formula & system & method & remark & result \\
\hline
hydroxylated monoclinic HfO2 (001) facet with 7.6 μ-OH groups per nm² & surface Hf atom (bonded to 6 O, and to F of the adsorbate; 1.1 Å below the adsorbate-free surface's top heavy atom) beside reacted hexafluorobutadiene (turned into C4HF6 (with H from the slab, on Hf and O)), coverage 0.95 per nm² & PBEsol ΔSCF on r2SCAN+rVV10 geometries & its lab check passed, but had no case like this; other products may be lower; less sure for a transition metal in a compound & Hf 4f7/2 chemical shift referenced to the substrate's own Hf 4f7/2 line -0.17 eV \\
β-Si3N4(0001) surface with 6.0 NH2 and 6.0 NH groups per nm² & Hf atom (in a molecule with no bond to the surface; bonded to O and 11 C) of intact adsorbed Hf(MeCp)2Me(OMe), coverage 0.67 per nm² & HSE06 ΔSCF on r2SCAN+rVV10 geometries & not checked against measurements; less sure for a transition metal in a compound & core-level Hf 4f7/2 binding-energy shift (relative to Hf bonded to O and 11 C in gaseous Hf(MeCp)2Me(OMe)) -0.97 eV \\
α-quartz SiO2(10-10) with 7.6 vicinal OH/nm² & Hf atom (bonded to 4 Cl, and to O of the surface) of intact adsorbed HfCl4, coverage 0.76 per nm² & PBEsol ΔSCF on r2SCAN+rVV10 geometries & not checked against measurements; less sure for a transition metal in a compound & Hf 4f7/2 binding energy shift relative to Hf bonded to 4 Cl in gas-phase HfCl4 -1.02 eV \\
bare C54-TiSi2(001) & Hf atom (bonded to H, 3 N and C, and to 2 Si of the surface) of intact adsorbed HfCp(NMe2)3, coverage 0.64 per nm² & RPBE ΔSCF on r2SCAN+rVV10 geometries & not checked against measurements; the thin slab distorts; the surface is metastable, as it has a lower form; partly dissociated, with a bond stretched by over 18%; at best metastable, as a reacted form is lower; less sure for a transition metal in a compound & core-level Hf 4f7/2 binding-energy shift (relative to Hf bonded to 3 N and 5 C in gaseous HfCp(NMe2)3, after adding the adsorbate-free surface's work function) -1.40 eV \\
pristine CoSi2(111) terminated by a complete Si–Co–Si triple layer & Hf atom (in HfI3; bonded to 3 I, and to 4 Si and 3 Co of the surface) of reacted HfI4 (split into HfI3 (on Co and Si) and I (on Co and Si)), coverage 0.91 per nm² & r2SCAN ΔSCF on r2SCAN+rVV10 geometries & not checked against measurements; other products may be lower; less sure for a transition metal in a compound & Hf 4f7/2 BE shift from Hf with 4 bonded I neighbors in HfI4 vapor (WF of the adsorbate-free surface added) -2.55 eV; initial-state Hf 4f7/2 binding energy shift (vs. Hf bound to 4 I in gaseous HfI4, work function of the adsorbate-free surface added) -0.26 eV; final-state (FS) term of the Hf 4f7/2 CLS (ref. Hf bound to 4 I in HfI4 gas, adsorbate-free surface WF added) -2.29 eV \\
clean α-Al2O3(1-102) & Hf atom (bonded to 4 Cl, and to 2 O of the surface) of intact adsorbed HfCl4, coverage 0.82 per nm² & r2SCAN ΔSCF on r2SCAN+rVV10 geometries & not checked against measurements; less sure for a transition metal in a compound & Hf 4f7/2 binding energy shift relative to Hf bonded to 4 Cl in gas-phase HfCl4 -1.88 eV; initial-state contribution to the hafnium 4f7/2 chemical shift from hafnium with 4 bonded chlorine neighbours in HfCl4 vapour -0.79 eV; final-state term of ΔBE(Hf 4f7/2) vs. gas-phase HfCl4 (reference Hf bonded to 4 Cl) -1.09 eV \\
Si(100)-(2×1) with the dangling bond of every dimer atom saturated by one Cl & Hf atom (in C13H17HfO; bonded to O and 10 C, and to Cl of the surface) of reacted Hf(MeCp)2Me(OMe) (split into C13H17ClHfO (with Cl from the slab, with no bond to the surface) and CH3 (on Si)), coverage 0.42 per nm² & HSE06 ΔSCF on r2SCAN+rVV10 geometries & not checked against measurements; other products may be lower; less sure for a transition metal in a compound & core-level Hf 4f7/2 binding-energy shift (relative to Hf bonded to O and 11 C in gaseous Hf(MeCp)2Me(OMe)) 0.20 eV \\
Ru(0001) with a quarter monolayer of atomic oxygen adsorbed at hcp hollows in a (2×2) arrangement & Hf atom (bonded to 4 O, and to O of the surface) of intact adsorbed Hf(OtBu)4, coverage 0.57 per nm² & PBEsol ΔSCF on r2SCAN+rVV10 geometries & not checked against measurements; a bond of the surface opens; less sure for a transition metal in a compound & core-level Hf 4f7/2 binding-energy shift (relative to Hf bonded to 4 O in gaseous Hf(OtBu)4, after adding the adsorbate-free surface's work function) 0.02 eV \\
bare β-Ga2O3 (010) surface & Hf atom (in Cl3Hf; bonded to 3 Cl, and to 3 O of the surface) of reacted HfCl4 (split into Cl3Hf (on Ga and O) and Cl (on Ga)), coverage 0.73 per nm² & PBEsol ΔSCF on r2SCAN+rVV10 geometries & not checked against measurements; the surface is metastable, as it has a lower form; other products may be lower; less sure for a transition metal in a compound & Hf 4f7/2 binding energy shift relative to Hf bonded to 4 Cl in gas-phase HfCl4 -2.01 eV \\